Calculated properties

C4 Hg1 Mg1 N4 S4 (space group I-4) / GW (G0W0 from HSE06) / computed direct band gap: 5.285 eV